Y2VO4(PO4) (I-4m2) was studied in DFT-r2SCAN, where its vibrational free energy at 50 K equals 81 meV atom⁻¹, its vibrational free energy at 100 K equals 80 meV atom⁻¹, its vibrational free energy at 200 K equals 72 meV atom⁻¹, its vibrational free energy at 298 K equals 57 meV atom⁻¹, its vibrational free energy at 600 K equals -21 meV atom⁻¹ and its vibrational free energy at 1000 K equals -178 meV atom⁻¹. Within r²SCAN with spin–orbit coupling, RuSi2 (Cmce) (remark: The undoped crystal's own electrons and holes change the coefficient by 10 μV/K or more up to 10¹⁸ per cm³ at 900 K, and the second set's often at heavier doping and lower temperature too. Those values hang on the gap, and on giving electrons and holes the same relaxation time. HSE06 gives these bands a gap of 1.13 eV) is found to have an intrinsic carrier concentration n_i at T = 600 K of 2.4e+16 cm⁻³ and an intrinsic carrier concentration n_i at T = 900 K of 7.9e+17 cm⁻³. Within DFT-r2SCAN, orthorhombic Al2O12W3 is found to have a volume per atom of 15.4 Å^3/atom. Within r²SCAN+rVV10, AlBa3P3 (Cmce) (600 K) is found to have a κ_L of 0.84 W m-1 K-1, an isotopically pure lattice thermal conductivity of 0.84 W m-1 K-1, a lattice thermal conductivity at a grain size of 100 nm of 0.69 W m-1 K-1, a lattice thermal diffusivity of 0.63 mm²/s, a C_V of 1.34 MJ/(m³ K) and a heat-capacity-weighted anharmonic linewidth (% of frequency) of 5.7. BaIr2O6 (P-31m) was studied in DFT-r2SCAN, where its mean Ba on-site force constant equals 62 N/m, its mean Ir on-site force constant equals 663 N/m and its mean O on-site force constant equals 210 N/m. Mg2P2Sr (P-3m1) was studied in DFT-r2SCAN, where its c_v at 298 K equals 0.568 J/g·K. Within r²SCAN with spin–orbit coupling, conduction electrons in As3Be2PSi2 (C2) is found to have a S at carrier concentration 1e+18 cm⁻³ and T = 600 K of -564 μV/K, a S at carrier concentration 1e+19 cm⁻³ and T = 600 K of -369 μV/K, a S at carrier concentration 1e+20 cm⁻³ and T = 600 K of -192 μV/K and a S at carrier concentration 1e+21 cm⁻³ and T = 600 K of -74 μV/K. Within HSE06 with spin–orbit coupling, RbTe2Y (P6_3/mmc) is found to have an intrinsic carrier concentration n_i at T = 900 K of 2.2e+15 cm⁻³.